Computed values

crystal	symmetry	system	theory	remark	result
orthorhombic Al5Ir6Li	Cmmm, orthorhombic	under uniaxial strain of +0.5% in the [001] direction	PBEsol	doubtful	energy relative to the unstrained cell 0.297 meV/atom
Zr4N3	R3m	-1.6% biaxial strain in the (0001) plane	LDA	-	energy relative to the unstrained cell 9.273 meV/atom; mean in-plane stress, positive in tension -7.621 GPa
monoclinic Cs2HgSe2	C2/m, monoclinic	(001) in-plane biaxial strain of +2.4%, no out-of-plane cell relaxation	SevenNet-l3i5 (machine-learned potential)	doubtful	energy relative to the unstrained cell 4.395 meV/atom; mean in-plane stress, positive in tension 0.597 GPa
monoclinic GeSe2Sn	C2/m, monoclinic	under uniaxial strain of -1% in the [0001] direction	PET-MAD-S 1.6 (machine-learned potential)	-	energy relative to the unstrained cell 0.391 meV/atom; uniaxial stress, positive in tension -0.511 GPa
tetragonal O4SiZr	I41/amd, tetragonal	+2% equibiaxial strain in (110)	PBEsol	-	energy relative to the unstrained cell 8.363 meV/atom; mean in-plane stress, positive in tension 6.110 GPa
orthorhombic CoV5	Cmmm, orthorhombic	+0.75% equibiaxial strain in (001)	MEAM (force field)	-	energy relative to the unstrained cell 1.073 meV/atom; mean in-plane stress, positive in tension 1.715 GPa
tetragonal Au6LaSi2	P4/mmm, tetragonal	+1.6% equibiaxial strain in (001)	HSE06	doubtful	energy relative to the unstrained cell 1.403 meV/atom
CsSrH3	Pm-3m	+2% uniaxial strain along [001]	PBEsol	-	energy relative to the unstrained cell 1.101 meV/atom; uniaxial stress, positive in tension 0.858 GPa
trigonal GeSi5Sn6	P3m1, trigonal	+1.5% equibiaxial strain in (11-20)	r2SCAN	-	energy relative to the unstrained cell 4.454 meV/atom; mean in-plane stress, positive in tension 1.749 GPa
rhombohedral Hg4SeTe4Zn	R3m, rhombohedral	under uniaxial strain of -1% in the [0001] direction	r2SCAN	-	energy relative to the unstrained cell 0.589 meV/atom; uniaxial stress, positive in tension -0.559 GPa
BaCr2O5	Pmmn	+4.5% uniaxial strain along [001], other dimensions held	PBEsol	doubtful: two programs disagree under PBEsol	energy relative to the unstrained cell 5.177 meV/atom
tetragonal Rh2TaV5	P-4m2, tetragonal	-1% equibiaxial strain in (001)	BEEF-vdW	-	energy relative to the unstrained cell 4.374 meV/atom; mean in-plane stress, positive in tension -4.721 GPa